DFT results

Crystal & Method & Remark & Result \\
\hline
Nb$_{2}$GaC(0001)/rhombohedral Al$_{2}$O$_{3}$(0001) stack & r2SCAN+rVV10 & this method failed a lab check: work of separation & work of interfacial separation 1.61 J/m^2 \\
P63/mmc Ti2AlC(0001) on P63/mmc C(0001) & r2SCAN+rVV10 & - & work of interfacial separation 2.36 J/m^2; shortest distance across the interface 2.20 Å; work function difference (film minus the substrate) 0.513 eV \\
MgO$_{2}$H$_{2}$(0001)/cubic CdS(111)A stack & r2SCAN+rVV10 & - & work of interfacial separation 0.425 J/m^2; shortest distance across the interface 2.25 Å; potential step due to the interface dipole -1.84 eV \\
Ar(100)/NaF(100) stack & r2SCAN+rVV10 & - & work of interfacial separation 0.131 J/m^2; shortest distance across the interface 3.34 Å; potential step due to the interface dipole -0.105 eV \\
SrF$_{2}$(111)/HfS$_{2}$(0001) stack & r2SCAN+rVV10 & - & work of interfacial separation 0.234 J/m^2; shortest distance across the interface 2.97 Å; potential step due to the interface dipole 0.247 eV \\
Fm-3m ZrC(100) on Fm-3m Cu(111), fit 2 & r2SCAN+rVV10 & - & work of interfacial separation 2.36 J/m^2; shortest distance across the interface 2.06 Å; work function difference (film minus the substrate) -0.889 eV \\
hexagonal BN(0001)/trigonal La$_{2}$O$_{3}$(0001) stack & r2SCAN+rVV10 & - & work of interfacial separation 0.511 J/m^2; shortest distance across the interface 1.52 Å; potential step due to the interface dipole 0.725 eV \\
P63/m Nb3Se4(11-20) on P63/mmc InGaO3(0001) & r2SCAN+rVV10 & this method failed a lab check: work of separation & work of interfacial separation 1.28 J/m^2 \\
KF(100)/Sr$_{2}$Sn(100) stack & r2SCAN+rVV10 & - & work of interfacial separation 0.506 J/m^2; shortest distance across the interface 2.43 Å; potential step due to the interface dipole -1.37 eV \\
Fm-3m CaS(100) on R-3m CdCl2(0001) & r2SCAN+rVV10 & - & work of interfacial separation 0.227 J/m^2; shortest distance across the interface 3.29 Å; potential step due to the interface dipole 0.237 eV \\
film of Hf(0001) on anti-CdI2-type Ta$_{2}$C(01$\bar{1}$1) & r2SCAN+rVV10 & - & work of separation (WoS) 4.24 J/m^2; work of adhesion (capped at twice the metal surface energy) 4.24 J/m^2; contact angle (CA) 17.1 degrees; interlayer distance at the interface 2.28 Å \\
P-3m1 SrMg2As2(0001) on P-3m1 CaMg2As2(0001), fit 2 & r2SCAN+rVV10 & - & work of interfacial separation 1.63 J/m^2; shortest distance across the interface 2.71 Å; potential step due to the interface dipole -0.0524 eV \\